Calculated properties

Task: estimate the r²SCAN result for Ru substituting for Co at the Σ3 (112)[1-10] symmetric tilt grain boundary in fluorite CoSi2 (2.89 solute atoms per nm²).
Answer: nearest-neighbor Ru-Si distance (shortest) 2.40 angstrom, Ru solute Bader net charge -1.18 e and change in grain boundary normal expansion with respect to the clean boundary 0.10 angstrom